DFT results

1. orthorhombic Cd₃HgTe₄ (Amm2): SCAN+rVV10 mixing energy relative to CdTe and HgTe in the P42/mnm structure 4.647 meV per atom